- baddeleyite (ZrO2), nearest-neighbor V(O)–Ga(Zr) pair, charge 0, spin 1/2, on the O site with 3 Zr at a mean 2.09 Å, about C1 symmetry, nucleus: O with 1 Ga at 1.91 Å and 2 Zr at 2.04 to 2.16 Å, 4.04 Å from the atom with the most spin: DD-PBE0 on HSE06 geometries (remark: this charge is never the stable one) ¹⁷O A_iso -19.7 MHz, axial component of the ¹⁷O hyperfine tensor, (A∥ − A_iso)/2 -2.44 MHz, oxygen-17 quadrupole coupling constant (QCC) -2.70 MHz, integrated spin magnetization in the atom's Voronoi volume 0.031 electrons